[MACE-MPA-0 (machine-learned potential)] N3Ti2Zr [#12]: energy of formation = -1.7 eV/atom
[PBEsol] SiTi2(100) surface [#140], 12.2 Å thick layer: density of states within about 0.2 eV of the Fermi level = 0.803 states/eV per atom
[r2SCAN] BiFe2LaO6 [#155]: volume = 12 Å³/atom
[HISS] CoFeNi4 [#25]: density of states within about 0.2 eV of the Fermi level = 0.315 states/eV per atom, spin polarisation near the Fermi level = -37.92 %, largest spin moment on one atom = 3.318 μB
[optB88-vdW] Al7AuSr2 [#99], substitutional Ga impurity at the Al site (GaAl) (site 1 of 5), sublattice concentration 1/28 (remark: doubtful: it includes the strain energy of another functional's geometry): substitution energy = -0.1 eV
[r2SCAN] InO3Sn [#162]: energy of formation = -1.6 eV/atom
[PET-OMat-S (machine-learned potential)] Cd7Se5Te3Zn [#156], substitutional Br impurity at the Se site (BrSe) (site 3 of 5), sublattice concentration 1/15: substitution energy = 0.1 eV
[PBEsol] AgBa4Ge [#15], neutral missing Ba atom (VBa) (site 1 of 2), 24-atom supercell, referenced to the pure elements: defect formation energy = 0.6 eV